crystal & space group & theory & theoretical electronic band gap [eV] \\
\hline
Li2Mg2Si4O11 & P-1 & DFT (r2SCAN) & 5.87 \\
Ni-Rh-Cu compound Ni$_{5}$Rh$_{2}$Cu$_{2}$ & #12 & hybrid DFT (HSE06) & 0.00 \\
radium americium oxide (Ra$_{4}$AmO$_{5}$) & #79 & hybrid DFT (HSE06) & 0.62 \\
lanthanum cobalt nickel antimonide (La$_{2}$CoNi$_{3}$Sb$_{4}$) & #115 & DFT (r2SCAN) & 0.00 \\
Na3ZnF6 & P21/c & hybrid DFT (HSE06) & 1.25 \\
scandium nickel silicide (Sc$_{3}$Ni$_{2}$Si$_{4}$) & #62 & DFT (r2SCAN) & 0.00 \\
thallium cerium tin sulfide (Tl$_{3}$Ce$_{2}$SnS$_{6}$) & #12 & r2SCAN+rVV10 & 0.00 \\
C$_{10}$H$_{10}$CoN$_{12}$O$_{2}$ & #14 & hybrid DFT (HSE06) & 3.59 \\